DFT-r2SCAN predicts that ordered Sc₀.₅In₀.₂₅Al₀.₂₅N [C2/m] has a calculated energy band gap of 2.00 eV.
DFT-PBEsol gives the scandium gallium nitride ScGa₂N₃ [Immm] a calculated energy band gap of 1.69 eV.